Q: What does DFT-PBEsol give for Rh7Ag (space group Fm-3m, cubic)?
A: The Poisson's ratio (Voigt–Reuss–Hill average) is 0.289, the vL (polycrystal) is 5.961 km s⁻¹, the speed of sound (shear waves, polycrystal) is 3.249 km s⁻¹ and the θD from elastic constants is 449.3 K.